Be2Zn2Se3S (Cm) by DFT-r2SCAN → lattice constant a 12.53 Å, lattice constant b 3.756 Å, lattice constant c 6.571 Å, density 4.552 g/cm³, mean distance to the nearest neighbour 2.245 Å, β of the conventional cell 99.77 °
wurtzite CdS (P63mc, hexagonal), ε_[1-100] = -0.75%, uniaxial by DFT-r2SCAN → calculated band gap 1.61 eV; vs measured: unstrained CdS (greenockite, P63mc): band gap 2.4 eV
CdZn2Te3 (P3m1, trigonal), P = 1.5 GPa by r2SCAN+rVV10 → volume 29.3 Å³/atom
BaIrRhO6 (P312, trigonal), +1% [0001] uniaxial strain, lateral dimensions fixed by HISS+SOC → energy relative to the unstrained cell 0.502 meV/atom, uniaxial stress, positive in tension 1.096 GPa
PbGe9 (I-4m2, tetragonal) by DFT-r2SCAN → density of states within about 0.2 eV of the Fermi level 0.042 states/eV per atom
K2GeSeTe (P21/m, monoclinic) by DFT-r2SCAN → static permittivity 10.9
BaCaMg4Sb2Bi2 (Cm, monoclinic) by DFT-r2SCAN (remark: doubtful) → mean electron mass 0.33 m_e
AgAlTe2 (Pmn21, orthorhombic), +0.8% isotropic strain within the (100) plane by DFT-PBEsol → density of states within about 0.2 eV of the Fermi level 0.027 states/eV per atom, energy relative to the unstrained cell 0.827 meV/atom, mean in-plane stress, positive in tension 0.553 GPa
Ca4MgTe5 (R-3m, rhombohedral) by GAM → calculated band gap 1.70 eV
LaPt3Ga4 (P4/mmm, tetragonal) by DFT-HSE06 → bulk modulus 126 GPa
Ga6N3PAs2 (P31m, trigonal) by PET-OMAD-S (machine-learned potential) → energy of formation -0.15 eV/atom
KHSe (R3m, rhombohedral) by DFT-r2SCAN → hole mass (harmonic mean over directions) 0.892 m_e, shear modulus (Hill average) 6.12 GPa, Young's modulus (Hill average) 16.13 GPa, elastic constant C11 26.41 GPa, elastic constant C12 13.17 GPa
Nb3WSn2 (Amm2, orthorhombic) by SCAN+rVV10 → energy of formation -0.07 eV/atom
YBiS2Se (P2/m) by LDA (VWN) (remark: doubtful) → hole mass (harmonic mean over directions) 0.449 m_e
LuAuO2 (P63/mmc, hexagonal) by DFT-PBEsol → bulk modulus 133 GPa
La2GeCN4F2 (C2/m, monoclinic) by DFT-r2SCAN → mean electron mass 0.91 m_e
MnP-type PdSi (Pnma), -1.2% biaxial strain in the (100) plane by DFT-PBEsol (remark: without LO-TO splitting) → top optical phonon 390 cm-1
GaNbO4 (F-43m, cubic) by r2SCANh → calculated band gap 6.42 eV
KLiAl2Si2 (P4mm, tetragonal) by DFT-HSE06 → calculated band gap 0.00 eV
MgZnTe2 (R3m, rhombohedral), -0.75% isotropic strain within the (0001) plane by DD-r2SCANH → calculated band gap 2.67 eV
KSrBi (F-43m, cubic) by DFT-PBEsol → bulk modulus 20 GPa
Pt7Cu (Fm-3m, cubic) by DFT-r2SCAN (remark: doubtful) → density of states within about 0.2 eV of the Fermi level 1.243 states/eV per atom
Ge2SnTe4 (C2/m, monoclinic) by DFT-PBEsol → density of states within about 0.4 eV of the Fermi level 0.396 states/eV per atom
CsAcS2 (R-3m, rhombohedral) by r2SCAN+D3(BJ)-ATM → mean electronic relative permittivity 4.153, long-wavelength refractive index (mean over directions) 2.038, birefringence (extraordinary less ordinary index) -0.137
Cu2AgAl3 (P4/mmm, tetragonal) by r2SCAN+rVV10 → volume 14.1 Å³/atom
CdCN2 (R-3m, rhombohedral) by MVS → calculated band gap 0.00 eV
Zr2As (P4/nmm, tetragonal) by DFT-HSE06 (remark: without LO-TO splitting) → top optical phonon 316 cm-1
GeSi3 (Cmcm), -2.25% biaxial strain in the (001) plane, other dimensions held by DFT-HSE06 → calculated band gap 0.87 eV
CaPt3B2 (P6/mmm, hexagonal) by SCAN → calculated band gap 0.00 eV
AgAlSeS (Cc, monoclinic) by MACE-MPA-0 (machine-learned potential) → bulk modulus 54 GPa
Cs2SrZn2S4 (C2/m, monoclinic) by SevenNet-l3i5 (machine-learned potential) → bulk modulus 23 GPa
Ca5MgGe2O2 (Imm2, orthorhombic) by DFT-HSE06 → volume 20.0 Å³/atom